Compound	Space group	System	Theory	Energy relative to the I4/m structure [meV/atom]
cubic PTO	-	Pmmm initial structure	DFT (LDA)	6.70
PZO (PbZrO<sub>3</sub>)	P4mm, no. 99	-	MACE-MPA-0 (machine-learned potential)	-15.12